Ba5Hf4O13 in I4/mmm, +2% uniaxial strain along [001]
functional: SG4
calculated energy gap: 3.57 eV